With HSE06, we obtain for an AsGaIn≡As• centre near the interface of Al<sub>2</sub>O<sub>3</sub> on As-terminated In<sub>0.5</sub>Ga<sub>0.5</sub>As(001) (1.4 Å into the In0.5Ga0.5As from interface 2, the lower As-terminated (001) face of In0.5Ga0.5As against Al2O3, total charge 0, reaction: As-H → bare As + H in a nearby bond) (remark: one path at one site in one model; the bonds that change differ from those named; not checked against measurements) an energy of the transition state relative to the neutral passivated site alone of 1.00 eV and an energy of the final state relative to the neutral passivated site alone of -0.49 eV.